{"formula": "Zr3CuS6", "sg": "P1, no. 1", "xc": "r2SCAN", "theoretical density [g/cm3]": 4.16, "crystal binding energy relative to isolated atoms [eV/atom]": 5.45, "DOS(EF) [per eV per atom]": 0.327}
{"formula": "BaPd(CN)4", "sg": "P4/mmm", "xc": "r2SCAN", "magnetic moment per atom [μB per atom]": 0.00}
{"formula": "PdAgRbF6", "sg": "F-43m, no. 216", "xc": "r2SCAN+rVV10", "calculated energy gap [eV]": 1.12}
{"formula": "FeCdO3", "sg": "Cm, no. 8", "xc": "r2SCAN", "formation energy from the elements [eV/atom]": -1.34}